{"formula": "H_i defect in amorphous In-Ga-Zn oxide, cation ratio In:Ga:Zn = 10:1:1", "case": "charge +1, as a hydroxyl whose O is bonded to In at 2.14 Å, In at 2.25 Å, In at 2.30 Å, with the next O 1.79 Å from H", "xc": "r2SCAN", "remark": "a learned potential made the glass; this method's wavenumbers just missed their lab check", "harmonic O–H stretch wavenumber [cm-1]": 3298, "d(O–H) [Å]": 0.989, "net Bader charge of H [e]": 0.62}
{"formula": "interstitial H in non-crystalline In-Zn oxide of metal ratio In:Zn = 1:5", "case": "charge -1, as a hydroxyl whose O is bonded to Zn at 2.02 Å, In at 2.21 Å, In at 2.42 Å, with the next O 1.8 Å from H", "xc": "r2SCAN", "remark": "a learned potential made the glass; this method's wavenumbers just missed their lab check", "harmonic O–H stretch wavenumber [cm-1]": 3294, "d(O–H) [Å]": 0.986, "net Bader charge of H [e]": 0.60}
{"formula": "H_i defect in amorphous In-Ga-Zn oxide, cation ratio In:Ga:Zn = 4:2:3", "case": "charge +1, as a hydroxyl whose O is bonded to Zn at 2.10 Å, In at 2.16 Å, In at 2.25 Å, with the next O 1.73 Å from H", "xc": "r2SCAN", "remark": "a learned potential made the glass; this method's wavenumbers just missed their lab check", "harmonic O–H stretch wavenumber [cm-1]": 3206, "d(O–H) [Å]": 0.989, "net Bader charge of H [e]": 0.61}
{"formula": "interstitial H in amorphous In-Ga oxide (In:Ga = 2:1)", "case": "charge -1, as a hydroxyl whose O is bonded to In at 2.15 Å, In at 2.18 Å, In at 2.32 Å, with the next O 1.5 Å from H", "xc": "r2SCAN", "remark": "a learned potential made the glass; this method's wavenumbers just missed their lab check", "harmonic O–H stretch wavenumber [cm-1]": 2813, "d(O–H) [Å]": 1.006, "net Bader charge of H [e]": 0.62}
{"formula": "interstitial H in non-crystalline In-Zn oxide of metal ratio In:Zn = 1:2", "case": "charge -1, as a hydroxyl whose O is bonded to Zn at 1.98 Å, Zn at 2.07 Å, Zn at 2.08 Å, with the next O 1.62 Å from H", "xc": "r2SCAN", "remark": "a learned potential made the glass; this method's wavenumbers just missed their lab check", "harmonic O–H stretch wavenumber [cm-1]": 2902, "d(O–H) [Å]": 1.003, "net Bader charge of H [e]": 0.60}
{"formula": "interstitial H in non-crystalline In-Sn oxide of metal ratio In:Sn = 9:1", "case": "charge -1, as a hydroxyl whose O is bonded to In at 2.13 Å, In at 2.20 Å, In at 2.31 Å, with the next O 2.08 Å from H", "xc": "r2SCAN", "remark": "a learned potential made the glass; this method's wavenumbers just missed their lab check", "harmonic O–H stretch wavenumber [cm-1]": 3719, "d(O–H) [Å]": 0.964, "net Bader charge of H [e]": 0.56}
{"formula": "H interstitial in low-density amorphous InGaZnO4 (5.53 g/cm³)", "case": "charge +1, as a hydroxyl whose O is bonded to Zn at 2.05 Å, In at 2.22 Å, In at 2.25 Å, with the next O 2.45 Å from H", "xc": "r2SCAN", "remark": "a learned potential made the glass; this method's wavenumbers just missed their lab check", "harmonic O–H stretch wavenumber [cm-1]": 3738, "d(O–H) [Å]": 0.967, "net Bader charge of H [e]": 0.59}
{"formula": "interstitial H in amorphous Ga-Zn oxide (Ga:Zn = 1:5)", "case": "charge +1, as a hydroxyl whose O is bonded to Zn at 2.06 Å, Zn at 2.14 Å, Ga at 2.15 Å, with the next O 2.86 Å from H", "xc": "r2SCAN", "remark": "a learned potential made the glass; this method's wavenumbers just missed their lab check", "harmonic O–H stretch wavenumber [cm-1]": 3696, "d(O–H) [Å]": 0.970, "net Bader charge of H [e]": 0.57}
{"formula": "H_i defect in amorphous In-Ga-Zn oxide, cation ratio In:Ga:Zn = 2:1:2", "case": "charge -1, as a hydroxyl whose O is bonded to Zn at 2.13 Å, In at 2.21 Å, Zn at 2.21 Å, with the next O 2.69 Å from H", "xc": "r2SCAN", "remark": "a learned potential made the glass; this method's wavenumbers just missed their lab check", "harmonic O–H stretch wavenumber [cm-1]": 3765, "d(O–H) [Å]": 0.965, "net Bader charge of H [e]": 0.56}
{"formula": "H_i defect in amorphous In-Ga-Zn oxide, cation ratio In:Ga:Zn = 4:1:1", "case": "charge +1, as a hydroxyl whose O is bonded to In at 2.11 Å, In at 2.15 Å, with the next O 1.75 Å from H", "xc": "r2SCAN", "remark": "a learned potential made the glass; this method's wavenumbers just missed their lab check", "harmonic O–H stretch wavenumber [cm-1]": 3212, "d(O–H) [Å]": 0.990, "net Bader charge of H [e]": 0.62}
{"formula": "interstitial H in non-crystalline In-Ga oxide of metal ratio In:Ga = 1:1", "case": "charge -1, as a hydroxyl whose O is bonded to Ga at 2.13 Å, In at 2.24 Å, In at 2.36 Å, In at 2.57 Å, with the next O 1.62 Å from H", "xc": "r2SCAN", "remark": "a learned potential made the glass; this method's wavenumbers just missed their lab check", "harmonic O–H stretch wavenumber [cm-1]": 2812, "d(O–H) [Å]": 1.011, "net Bader charge of H [e]": 0.63}
{"formula": "interstitial H in amorphous In-Ga-Zn oxide (In:Ga:Zn = 3:1:2)", "case": "charge -1, as a hydroxyl whose O is bonded to Ga at 1.89 Å, In at 2.13 Å, with the next O 3.05 Å from H", "xc": "r2SCAN", "remark": "a learned potential made the glass; this method's wavenumbers just missed their lab check", "harmonic O–H stretch wavenumber [cm-1]": 3473, "d(O–H) [Å]": 0.977, "net Bader charge of H [e]": 0.56}
{"formula": "interstitial H in non-crystalline Sn-Zn oxide of metal ratio Sn:Zn = 1:2", "case": "charge -1, as a hydroxyl whose O is bonded to Zn at 2.03 Å, Zn at 2.03 Å, Zn at 2.06 Å, with the next O 1.75 Å from H", "xc": "r2SCAN", "remark": "a learned potential made the glass; this method's wavenumbers just missed their lab check", "harmonic O–H stretch wavenumber [cm-1]": 3349, "d(O–H) [Å]": 0.983, "net Bader charge of H [e]": 0.61}
{"formula": "interstitial H in amorphous In-Ga-Zn oxide (In:Ga:Zn = 1:2:1)", "case": "charge -1, as a hydroxyl whose O is bonded to Ga at 1.88 Å, In at 2.31 Å, with the next O 1.72 Å from H", "xc": "r2SCAN", "remark": "a learned potential made the glass; this method's wavenumbers just missed their lab check", "harmonic O–H stretch wavenumber [cm-1]": 3317, "d(O–H) [Å]": 0.983, "net Bader charge of H [e]": 0.61}
{"formula": "H_i defect in amorphous In-Ga-Zn oxide, cation ratio In:Ga:Zn = 5:1:6", "case": "charge -1, as a hydroxyl whose O is bonded to Zn at 1.96 Å, Ga at 2.15 Å, In at 2.31 Å, with the next O 1.8 Å from H", "xc": "r2SCAN", "remark": "a learned potential made the glass; this method's wavenumbers just missed their lab check", "harmonic O–H stretch wavenumber [cm-1]": 3221, "d(O–H) [Å]": 0.991, "net Bader charge of H [e]": 0.60}
{"formula": "H_i defect in amorphous In-Ga-Zn oxide, cation ratio In:Ga:Zn = 2:1:1", "case": "charge +1, as a hydroxyl whose O is bonded to In at 2.12 Å, In at 2.12 Å, with the next O 2.12 Å from H", "xc": "r2SCAN", "remark": "a learned potential made the glass; this method's wavenumbers just missed their lab check", "harmonic O–H stretch wavenumber [cm-1]": 3727, "d(O–H) [Å]": 0.966, "net Bader charge of H [e]": 0.57}
{"formula": "interstitial H in non-crystalline Ga-Zn oxide of metal ratio Ga:Zn = 2:1", "case": "charge +1, as a hydroxyl whose O is bonded to Ga at 1.85 Å, Ga at 1.87 Å, with the next O 1.44 Å from H", "xc": "r2SCAN", "remark": "a learned potential made the glass; this method's wavenumbers just missed their lab check", "harmonic O–H stretch wavenumber [cm-1]": 2182, "d(O–H) [Å]": 1.053, "net Bader charge of H [e]": 0.65}
{"formula": "interstitial H in amorphous In-Ga-Zn oxide (In:Ga:Zn = 1:1:2)", "case": "charge +1, as a hydroxyl whose O is bonded to Ga at 1.85 Å, Zn at 2.20 Å, In at 2.22 Å, with the next O 1.6 Å from H", "xc": "r2SCAN", "remark": "a learned potential made the glass; this method's wavenumbers just missed their lab check", "harmonic O–H stretch wavenumber [cm-1]": 2752, "d(O–H) [Å]": 1.015, "net Bader charge of H [e]": 0.65}
{"formula": "H_i defect in amorphous In-Ga-Zn oxide, cation ratio In:Ga:Zn = 2:2:1", "case": "charge -1, as a hydroxyl whose O is bonded to Ga at 1.97 Å, Zn at 2.08 Å, In at 2.32 Å, with the next O 1.94 Å from H", "xc": "r2SCAN", "remark": "a learned potential made the glass; this method's wavenumbers just missed their lab check", "harmonic O–H stretch wavenumber [cm-1]": 3317, "d(O–H) [Å]": 0.987, "net Bader charge of H [e]": 0.61}
{"formula": "interstitial H in amorphous In-Ga-Sn-Zn oxide (In:Ga:Sn:Zn = 2:1:1:2)", "case": "charge -1, as a hydroxyl whose O is bonded to Zn at 1.94 Å, Zn at 2.02 Å, In at 2.64 Å, with the next O 1.92 Å from H", "xc": "r2SCAN", "remark": "a learned potential made the glass; this method's wavenumbers just missed their lab check", "harmonic O–H stretch wavenumber [cm-1]": 3512, "d(O–H) [Å]": 0.974, "net Bader charge of H [e]": 0.57}
{"formula": "H_i defect in amorphous In-Ga-Zn oxide, cation ratio In:Ga:Zn = 3:2:1", "case": "charge -1, as a hydroxyl whose O is bonded to Zn at 2.01 Å, Zn at 2.09 Å, Zn at 2.40 Å, with the next O 2.2 Å from H", "xc": "r2SCAN", "remark": "a learned potential made the glass; this method's wavenumbers just missed their lab check", "harmonic O–H stretch wavenumber [cm-1]": 3727, "d(O–H) [Å]": 0.965, "net Bader charge of H [e]": 0.57}
{"formula": "interstitial H in amorphous Ga-Zn oxide (Ga:Zn = 1:1)", "case": "charge -1, as a hydroxyl whose O is bonded to Ga at 1.88 Å, Zn at 1.99 Å, with the next O 1.78 Å from H", "xc": "r2SCAN", "remark": "a learned potential made the glass; this method's wavenumbers just missed their lab check", "harmonic O–H stretch wavenumber [cm-1]": 3300, "d(O–H) [Å]": 0.985, "net Bader charge of H [e]": 0.61}
{"formula": "hydrogen interstitial in a-Ga2O3", "case": "charge -1, as a hydroxyl whose O is bonded to Ga at 1.98 Å, Ga at 2.01 Å, with the next O 2.1 Å from H", "xc": "r2SCAN", "remark": "a learned potential made the glass; this method's wavenumbers just missed their lab check", "harmonic O–H stretch wavenumber [cm-1]": 3645, "d(O–H) [Å]": 0.970, "net Bader charge of H [e]": 0.58}
{"formula": "interstitial H in non-crystalline In-Zn oxide of metal ratio In:Zn = 5:1", "case": "charge -1, as a hydroxyl whose O is bonded to In at 2.13 Å, In at 2.42 Å, In at 2.50 Å, In at 2.62 Å, with the next O 1.53 Å from H", "xc": "r2SCAN", "remark": "a learned potential made the glass; this method's wavenumbers just missed their lab check", "harmonic O–H stretch wavenumber [cm-1]": 2686, "d(O–H) [Å]": 1.014, "net Bader charge of H [e]": 0.61}